At the PBEsol level, the (110) surface of CsLiSeO4 [F-43m] (14.4 Å film) shows a specific surface energy of 0.27 J m-2.
According to LDA, a neutral vacant Sc site (VSc) (site 3 of 6) in MgSc3N [P1, No. 1] (30-atom cell) has a density of states within about 0.4 eV of the Fermi energy of 1.026 states/eV per atom.
At the r²SCAN level, a neutral vacant Cl site (VCl) (next to 3 Cd) in a sheet of MgCd2Cl6 (27-atom cell) (remark: doubtful) shows an ionisation energy of 5.62 eV.
At the PBEsol level, a neutral vacant Ca site (VCa) in Ca3Mg4 [P63/m, No. 176] (28-atom cell) shows a density of states within about 0.4 eV of the Fermi energy of 0.792 states/eV per atom.